We ran rSCAN on dhcp aluminium(0001) surface (16.2 Å film) and found that its density of states within about 0.2 eV of the Fermi level is 0.445 states/eV per atom.